Computed values

shorted capacitor of polar (Pca21) Hf0.5Zr0.5O2 (001) on Ti-ended TiN(111) and under Ta-ended TaN(111), 8 cation planes thick, ordered alloy, rock-salt TiN and rock-salt TaN strained to fit the film, abrupt single-domain model, polarization counted from cubic fluorite, polarized toward the top interface, at the interface that the polarization points toward
functional: r2SCAN+rVV10
remark: not checked against measurements
number of contacts per unit area between film Hf and electrode Ta atoms: 15.1 per nm²
length of the shortest contact between hafnium in the film and tantalum in the electrode: 2.91 Å
average Hf(film)–Ta(electrode) contact distance: 3.35 Å